Calculated properties

Pt(111) (clean surface), reaction MoCl5 → MoCl4* + Cl* at a full inhibitor layer of butylphosphonic acid (bound by BuPO3H2 → PC4H10O3* + ½ H2; 4.8 per nm²), 1.67 nm² supercell, gas pressure 10 Pa; transition-state theory on rev-vdW-DF2//r²SCAN+rVV10 (remark: not checked against measurements; from a constrained structure, not a true saddle; the final products' energy is unknown; the inhibitors move aside, over an unknown barrier; the top may be a constrained point on the way into the layer; with estimated vibrations); log10 of the net turnover frequency in s⁻¹ at 250 °C, neglecting competing reactions: -21.0; log10 of the net turnover frequency in s⁻¹ at 400 °C, neglecting competing reactions: -16.5; log10 of the net turnover frequency in s⁻¹ at 550 °C, neglecting competing reactions: -13.6
bare Ru(0001), reaction [C4H9S]* + AlH3(NMe3) → H* + [C4H9S]AlH2(NMe3) (AlH3(NMe3) = trihydrido(trimethylamine)aluminium) at a full inhibitor layer of butanethiol (bound by BuSH → C4H9S* + ½ H2; 5.7 per nm²), 1.57 nm² cell, gas at 10 Pa; transition-state theory on r²SCAN+rVV10 (remark: not checked against measurements; from a constrained structure, not a true saddle; other bonds change too; the top may be a constrained point on the way into the layer; with estimated vibrations); log10 of the net turnover frequency in s⁻¹ at 150 °C, neglecting competing reactions: -24.7; log10 of the net turnover frequency in s⁻¹ at 250 °C, neglecting competing reactions: -20.0; log10 of the net turnover frequency in s⁻¹ at 350 °C, neglecting competing reactions: -16.8
model SiOCH: methylated a-SiO2, 2.8 Si-CH3 nm⁻², 1.4 OH nm⁻², reaction O-H* + Ni(dmap)2 → O-Ni(dmap)* + Hdmap (Ni(dmap)2 = bis(1-dimethylamino-2-propoxo)nickel), 1.45 nm² supercell, gas pressure 10 Pa; transition-state theory on HSE06-D3(BJ)//r²SCAN+rVV10 (remark: r2SCAN+rVV10 missed its lab check on sticking probabilities; a lower path may exist; a spin crossing wasn't calculated; one patch of a glass that a learned potential made; the slab may have a lower form); log10 of the net turnover frequency in s⁻¹ at 150 °C, neglecting competing reactions: 4.2; log10 of the net turnover frequency in s⁻¹ at 250 °C, neglecting competing reactions: 4.2; log10 of the net turnover frequency in s⁻¹ at 350 °C, neglecting competing reactions: 4.1; log10 of the net turnover frequency in s⁻¹ at 450 °C, neglecting competing reactions: 4.1
amorphous Al2O3 with 7.2 OH/nm², reaction GaCl3 → GaCl2* + Cl* at a full inhibitor layer of aniline (bound by aniline + OH* → C6H6N* + H2O; 4.5 per nm²), less one molecule per cell,, 1.11 nm² supercell, gas pressure 10 Pa; transition-state theory on rev-vdW-DF2//r²SCAN+rVV10 (remark: not checked against measurements; from a constrained structure, not a true saddle; one patch of a glass that a learned potential made; the product can fall back, so it assumes a further step that takes 1 s; the slab has a lower form; the top may be a constrained point on the way into the layer; with estimated vibrations); log10 of the net turnover frequency in s⁻¹ at 150 °C, neglecting competing reactions: 0.1; log10 of the net turnover frequency in s⁻¹ at 250 °C, neglecting competing reactions: -2.6; log10 of the net turnover frequency in s⁻¹ at 350 °C, neglecting competing reactions: -4.3